Calculated properties

low quartz (SiO2), Si-site Al adjacent to Si-site As (AlSi–AsSi), charge -1, spin 1/2, about C1 symmetry, nucleus: O with 1 Si at 1.61 Å and 1 As at 1.75 Å, 1.75 Å from the atom with the most spin by HSE (remark: this charge is never the stable one) → ¹⁷O isotropic hyperfine coupling constant -29.7 MHz, anisotropic ¹⁷O hyperfine coupling constant b (A∥ = a + 2b) -7.43 MHz, quadrupolar coupling constant χ of oxygen-17 -7.56 MHz, EFG asymmetry parameter η 0.36, integrated spin magnetization in the atom's Voronoi volume 0.041 electrons, integrated s spin density inside the atomic PAW sphere 0.003 electrons
monoclinic HfO2, Hf-site Mo (MoHf), charge 0, spin 1, about C1 symmetry, nucleus: O with 3 Hf at 2.16 to 2.24 Å and 1 Mo at 2.19 Å, 2.19 Å from the atom with the most spin by PBEsol on HSE06 geometries → ¹⁷O isotropic hyperfine coupling constant 1.27 MHz, anisotropic ¹⁷O hyperfine coupling constant b (A∥ = a + 2b) 1.83 MHz, quadrupolar coupling constant χ of oxygen-17 -1.79 MHz, integrated spin magnetization in the atom's Voronoi volume 0.027 electrons